HSE12 predicts that the (100) surface of Cs2PtHgBr6 [No. 139] (7.8-Å-thick slab) has a conduction band minimum below the vacuum level of 3.66 eV.

optPBE-vdW predicts that the (110) surface of Hf3Ru2Ni [No. 123] (4.5-Å-thick slab) (remark: doubtful: it includes the strain energy of another functional's geometry) has a surface formation energy of 1.91 J/m².

LDA predicts that a Ga dopant on an Al site (GaAl) in WZnAl2 [No. 139] (substituted fraction x = 1/18) (remark: doubtful: it includes the strain energy of another functional's geometry) has an energy of substitution of 0.21 eV.

r²SCAN predicts that a Bi dopant on a Ca site (BiCa) in CaY2HfAs4 [No. 10] (substituted fraction x = 1/4) has an energy of substitution of 3.32 eV.

PBEsol predicts that Cd2Pt3Si [R-3m] has an average volume per atom of 16.4 Å3/atom.

HSE06 predicts that a film, in (001) orientation, of RbNaMgO2 (~9 Å thick, indexed on the ordered crystal's axes) has a calculated energy band gap of 2.87 eV.

HSEsol predicts that a sheet of Po3Bi2 [R-3m] (3 layers) has a conduction band minimum below the vacuum level of 4.71 eV.

PET-OMAD-S (machine-learned potential) gives HfSiGe5C7 [No. 8] an average volume per atom of 12.2 Å3/atom.

PBEsol predicts that a neutral Mn antisite on the Mg site (MnMg) (site 2 of 2) in MgMnO2 [No. 11] (32-atom supercell, referenced to the pure elements) (remark: doubtful: two programs disagree under PBEsol) has a formation energy E_f of 3.10 eV.

r²SCAN gives a neutral missing Se atom (VSe) (next to 2 Cu and 2 Pd) in PdCu2Se4 [No. 74] (supercell size: 28 atoms) an average outward displacement of the defect's nearest neighbors of 0.512 Å and a largest atomic shift in the host crystal of 1.766 Å.

r2SCAN+D3(BJ) gives a neutral missing Sn atom (VSn) (site 1 of 3) in MgSn3Zn2O6 [No. 8] (supercell size: 24 atoms) an average outward displacement of the defect's nearest neighbors of 0.303 Å and a largest atomic shift in the host crystal of 1.053 Å.

PBEsol predicts that Tl2HgBr4 [No. 12] has an enthalpy of formation of -0.77 eV/atom.